| compound | case | theory | remark | result |
|---|---|---|---|---|
| CHCHCHC(CH)CHC adsorbed on Rh(111) | - | r2SCAN+rVV10//rev-vdW-DF2 | the same calculation in rev-vdW-DF2 missed its lab check; the slab's lower magnetic state isn't used | formation energy relative to CH4(g) and H2(g) 7.23 eV |
| CHCHCHO(ads) on Cu(111) | - | optB88-vdW//rev-vdW-DF2 | the same calculation in rev-vdW-DF2 missed its lab check | formation energy referenced to gas-phase CH4, H2O and H2 4.42 eV |
| atomic hydrogen adsorbed on ruthenium (0001) with silicon preadsorbed at 11.8 atoms/nm² | 1.02 nm² cell | RPBE//rev-vdW-DF2 | the same calculation in rev-vdW-DF2 missed its lab check on clean surfaces; the surface itself rearranges; the layer rearranges into a lower form than its reference | E_form (ref. H2(g)) -0.64 eV; coverage-induced change in adsorption energy from the clean surface (positive if weaker) -0.17 eV |
| a-InGaZnO4 (cooled at 270 K/ps) with interstitial F | at a site where it rests at charge -1 as a fluoride ion, with F bonded to In at 2.15 Å, In at 2.16 Å, In at 2.55 Å, Fermi level at the conduction band minimum, against ½F2 | DD-PBE0 | a learned potential made the glass; not checked against measurements; one site in one model | energy of formation for charge state -1 -3.99 eV |